Simulation summary

AM05 run on HfZr2Ti2N5 [Immm], neutral Ti-on-Zr antisite, 50-atom cell finished: density of states within about 0.4 eV of the Fermi energy = 0.406 states/eV per atom
HSE06+D3(BJ) run on TaSn3S2Se6 [P3m1], neutral V_{S} center (next to 3 Ta), 36 atoms per supercell finished: density of states within about 0.4 eV of the Fermi energy = 0.147 states/eV per atom
DFT (LDA) run on Mg2AuZn3 [R-3m], Pb_{Mg} center, x_Pb = 12.5% (remark: doubtful) finished: density of states within about 0.4 eV of the Fermi energy = 0.286 states/eV per atom
hybrid DFT (HSE06) run on SrMgCu2 [P63/mmc], neutral V_{Cu} center, 32 atoms per supercell finished: density of states within about 0.4 eV of the Fermi energy = 0.423 states/eV per atom
DFT (PBEsol) run on CdIn7Sn [Fmm2] finished: density of states within about 0.4 eV of the Fermi energy = 0.443 states/eV per atom, ΔE_mix vs. I4/mmm CdIn8 and I4/mmm CdSn8 = 0.743 meV/atom
DFT (LDA) run on Ca2ZnGa3Al4 [P-4m2], Sn_{Ga} center (4-fold site), site fraction 1/12 finished: density of states within about 0.4 eV of the Fermi energy = 0.258 states/eV per atom
DFT (PBEsol) run on Mn4CuAl5 [P4/mmm], neutral V_{Mn} center (site 2 of 2), 40 atoms per supercell finished: density of states within about 0.4 eV of the Fermi energy = 0.545 states/eV per atom, spin polarisation near the Fermi level = -33.14 %, total spin magnetic moment of the cell = 32.56 Bohr magnetons, largest atomic spin magnetic moment = 2.320 Bohr magnetons
DFT (r2SCAN) run on TaSn3Se8 [P-3m1] finished: density of states within about 0.4 eV of the Fermi energy = 0.203 states/eV per atom
r2SCAN+rVV10 run on IrPtCuAl [F-43m], Pd_{Pt} center, site fraction 1/8 finished: density of states within about 0.4 eV of the Fermi energy = 0.376 states/eV per atom
DFT (r2SCAN) run on LaCu3Ga4 [P4/mmm], neutral Cu_{Ga} center, 32 atoms per supercell finished: density of states within about 0.4 eV of the Fermi energy = 0.423 states/eV per atom
r2SCAN+D4 run on Au5Ag2Zn5 [C2/m], neutral V_{Au} center (next to 2 Ag, 3 Au and 7 Zn), 36 atoms per supercell finished: density of states within about 0.4 eV of the Fermi energy = 0.271 states/eV per atom
DFT (PBEsol) run on InAl5N3As3 [Cm], neutral V_{As} center (site 1 of 3), 36 atoms per supercell finished: density of states within about 0.4 eV of the Fermi energy = 0.105 states/eV per atom
OFR2 run on Ca2PdAl3 [P63/mmc], Sr_{Ca} center, site fraction 1/12 finished: density of states within about 0.4 eV of the Fermi energy = 0.410 states/eV per atom
DFT (LDA) run on Nb2Co3Ge [P63/mmc] finished: density of states within about 0.4 eV of the Fermi energy = 1.203 states/eV per atom
hybrid DFT (HSE06) run on TiMo3Al12 [Cm], Nb_{Mo} center (site 1 of 3), site fraction 1/6 (remark: doubtful: the average over energy may be far from the value at the Fermi level itself, and can even change the other way) finished: density of states within about 0.4 eV of the Fermi energy = 0.228 states/eV per atom
DFT (PBEsol) run on Pd7Cu4Ga [P-3m1], Pt substituting for Pd (next to 6 Cu and 8 Pd), 1 in 21 (remark: doubtful: the average over energy may be far from the value at the Fermi level itself, and can even change the other way) finished: density of states within about 0.4 eV of the Fermi energy = 0.695 states/eV per atom